* CdSnSe2 in P4/mmm: SevenNet-0 (machine-learned potential) (remark: without LO-TO splitting) highest phonon wavenumber at q = 0 (without LO–TO splitting) 91 1/cm
* AlTa<sub>3</sub>C in Cmcm, same cell size and shape as Ta<sub>3</sub>GaC: vdW-DF DOS within ~0.2 eV of E<sub>F</sub> 0.384 states/eV per atom
* AlMoW<sub>2</sub> in Ama2: HSE heat of formation -0.12 eV/atom
* TiTa2W3N6 in P3m1: GGA-PBEsol (remark: without LO-TO splitting) highest phonon wavenumber at q = 0 (without LO–TO splitting) 623 1/cm
* IrCdNaH<sub>6</sub> in F-43m: r²SCAN mean atomic volume 9.3 Å³ per atom
* PbGe4SeTe4 in I4/mmm: r²SCAN mean atomic volume 27.4 Å³ per atom
* MgAg2SiS4 in Pmn21: PET-OMAD-S (machine-learned potential) incompressibility 61 GPa
* Sn<sub>3</sub>Si<sub>2</sub>Ge<sub>2</sub>C<sub>3</sub> in Cm: MACE-MPA-0 (machine-learned potential) mean atomic volume 17.5 Å³ per atom
* ScZrRuFe in F-43m, -1.5% biaxial strain in the (001) plane: LAK DOS within ~0.2 eV of E<sub>F</sub> 0.445 states/eV per atom, average band velocity magnitude at E<sub>F</sub> 6.099 10⁵ m/s
* CuSrO<sub>6</sub>I in P312, +1.5% [1-100] uniaxial strain, lateral dimensions fixed: optB88-vdW+U net magnetic moment μ 0.22 μB per atom
* ScRbO<sub>2</sub> in P6<sub>3</sub>/mmc, pressurized to 6 GPa: HSE frequency of the lowest Γ-point optical mode (negative values denote imaginary frequencies) 76.25 1/cm
* Ga<sub>4</sub>SrBa<sub>3</sub>Si<sub>4</sub> in P-6m2, -1.5% strain applied along the [0001] axis: MS-PBEl mean atomic volume 26.0 Å³ per atom
* RbCs<sub>3</sub>N<sub>6</sub>Br<sub>2</sub> in P4: LDA electron effective mass m* 0.73 m₀
* YO2 in P-1: r²SCAN length of lattice vector a 3.720 Å, length of lattice vector b 5.618 Å, unit-cell edge length c 6.522 Å, mass density 4.987 g/cm3, average distance from each atom to its closest neighbor 2.032 Å
* Nb4Rh4Ga2BiSb in I-4: HSEsol (remark: without LO-TO splitting) highest phonon wavenumber at q = 0 (without LO–TO splitting) 260 1/cm
* TiSiSb in P4/nmm: GGA-PBEsol mean atomic volume 17.5 Å³ per atom